With DFT (PBEsol), we obtain for Re_Mn in Ruddlesden-Popper Sr3Mn2O7 (1 in 8) (remark: not the ground state; doubtful: the moment doesn't fit the electron count, so bands are partly filled on this k-mesh) a density of states within about 0.4 eV of the Fermi level of 0.160 states/eV per atom, a spin polarisation near the Fermi level of -4.63 %, a net spin moment of the cell of 20.93 μB and a largest spin moment on one atom of 2.660 μB.
With rVV10, we obtain for ZrV2SnSe8 (space group C2) a magnetic moment of 0.16 μB per atom.
With BEEF-vdW, we obtain for a sheet of Sn3ZnO4 (space group Amm2) (2 layers) a hole mass (harmonic mean over directions) of 1.209 m_e.
With DFT (r2SCAN), we obtain for Ag_Zn in MgZn2Al2 (space group I4/mmm) (1 in 10) a density of states within about 0.4 eV of the Fermi level of 0.296 states/eV per atom.